Calculated properties

Sc4PS4 [I4/m] was studied in DFT-r2SCAN, where its ρλ figure of merit along the worst transport axis equals 29.2 ×10⁻¹⁶ Ω m².